We ran HSE06 ΔSCF on r2SCAN geometries on an In atom (neighbours O at 2.03, 2.05, 2.07 and 2.13 Å; nearest metal Zn at 3.11 Å; 2.36 Å from the defect) at an O vacancy (charge +2; the missing O was bonded to 2 In and 1 Ga; nearest metals In at 2.4 Å, In at 2.5 Å, Ga at 2.9 Å, Ga at 3.0 Å and Zn at 3.1 Å) in amorphous InGaZnO4 of low density (5.53 g/cm³) (remark: not checked against measurements; a learned potential made the glass; without the cell's charged background, about 0.2 eV higher per unit of positive charge) and found that its ΔEB(In 3d) with respect to the pristine-film In average is 0.81 eV.